Simulation summary

Q: What does DFT-PBEsol give for In2O3 (space group R-3m)?
A: The calculated density is 3.315 g/cm3, the mean nearest-neighbour distance is 1.947 Å, the lattice constant a is 6.740 Å and the average nearest-neighbor distance at the 3-coordinate In site is 1.947 Å.
Measurements on In2O3 (phase not stated) find a density of 7.179 g/cm³ (cubic).

Q: What does PBE+D3(BJ) give for trigonal Mo3ReS4Se4 (space group P3m1) (1 GPa)?
A: The V/N is 17.9 Å³ per atom.

Q: What does PBE+rVV10L give for tetragonal InNaO (space group P4/mmm) (+2.4% biaxial strain in (001), no Poisson relaxation)?
A: The D(E) averaged from about 0.2 eV below to about 0.2 eV above EF is 0.224 states/eV per atom, the ⟨vF⟩ is 5.300 10⁵ m/s, the elastic strain energy is 4.812 meV per atom and the mean in-plane stress σ∥ (positive = tensile) is 1.869 GPa.

Q: What does DFT-PBEsol give for rhombohedral K4ZnP2 (space group R-3m)?
A: The lowest zone-centre optic mode frequency (negative when imaginary) is 52.11 1/cm.

Task: estimate the PBE+U result for rhombohedral FeCo3Cu3O8 (space group R-3m).
Answer: enthalpy of formation -1.10 eV/atom

Task: estimate the MACE-MPA-0 (machine-learned potential) result for NbMoN2 (space group P-3m1) (+1% uniaxial strain along [0001]).
Answer: elastic strain energy 2.448 meV per atom and axial stress under uniaxial loading (tensile positive) 7.546 GPa

Q: What does DFT-PBEsol give for monoclinic Ti2MoGeSi5 (space group Cm) (in the MoW2GeSi5 lattice)?
A: The calculated E_gap is 0.00 eV.

Q: What does GW (G₀W₀@PBE) give for wurtzite AlN (+1% strain applied along the [1-100] axis)?
A: The calculated E_gap is 5.57 eV.
In experiments on unstrained AlN (hexagonal, P63mc), the band gap is 6.28 eV (0 K).

Task: estimate the DFT (LDA) result for tetragonal GeSi2 (space group I-4m2) ((001) biaxial strain, ε = -1%).
Answer: V/N 20.4 Å³ per atom

Q: What does rigid-ion Morse (force field) give for rhombohedral Mg2SiGeO6 (space group R3) (+1.5% biaxial strain in (0001), no Poisson relaxation)?
A: The elastic strain energy is 6.975 meV per atom and the mean in-plane stress σ∥ (positive = tensile) is 7.494 GPa.

Task: estimate the DFT-PBEsol result for HfWC2 (space group Fd-3m) (remark: doubtful: it includes the strain energy of another functional's geometry).
Answer: E − E(R-3m ordering) 10.11 meV per atom

Q: What does DFT (r2SCAN) give for monoclinic ordered Sn0.375Si0.625 (space group Pm)?
A: The calculated density is 4.101 g/cm3, the mean nearest-neighbour distance is 2.438 Å, the lattice constant a is 5.877 Å, the lattice constant b is 4.139 Å, the c is 8.266 Å and the angle between the a and c axes of the conventional cell is 90.22 deg.